DFT results

Q: What does HSE06+D3 give for Sb$_{2}$OS$_{2}$ in P$\bar{1}$, #2?
A: The magnetic moment per atom is 0.00 Bohr magnetons per atom.

Q: What does revTPSS give for TiWCu in P4/nmm, #129?
A: The magnetic moment per atom is 0.00 Bohr magnetons per atom.

Q: What does r²SCAN give for La$_{5}$Pb$_{3}$As in P6$_{3}$/mcm, #193?
A: The magnetic moment per atom is 0.00 Bohr magnetons per atom.

Q: What does r2SCAN+U give for CaTi$_{2}$O$_{4}$ in Cmcm, #63?
A: The magnetic moment per atom is 0.00 Bohr magnetons per atom.

Q: What does r2SCAN+U give for Cs$_{2}$KMoF$_{6}$ in Fm$\bar{3}$m, #225 (remark: the magnetic order is undecided)?
A: The magnetic moment per atom is 0.30 Bohr magnetons per atom.

Q: What does r²SCAN give for Zn$_{2}$NBr in Pna2$_{1}$, #33?
A: The magnetic moment per atom is 0.00 Bohr magnetons per atom.

Q: What does r²SCAN give for LaMg4Ni in P-62m (remark: the magnetic order is undecided)?
A: The magnetic moment per atom is 0.09 Bohr magnetons per atom.

Task: estimate the HSEsol result for ZnSc$_{2}$S$_{4}$ thiospinel.
Answer: magnetic moment per atom 0.00 Bohr magnetons per atom